SrMn3(PO4)3 (Imma), calculated at 600 K / r2SCAN+U / frequency below which heat is carried (50%) 60 cm-1 / frequency below which heat is carried (90%) 343 cm-1